Computed values

DFT (r2SCAN) gives a Zn atom (bonded to 4 O; to 5 O without the defect; 3.72 Å from the defect) at an O vacancy (charge +2; the missing O was bonded to 2 In, 1 Ga and 1 Zn; nearest metals Ga at 2.1 Å, In at 2.4 Å, Zn at 2.6 Å, In at 2.8 Å and Zn at 3.2 Å) in InGaZnO4 (amorphous) (remark: such values missed their lab check; a learned potential made the glass; includes a lasting rearrangement of the glass) a C_Q(⁶⁷Zn) of 24.5 MHz and an EFG tensor asymmetry of 0.60.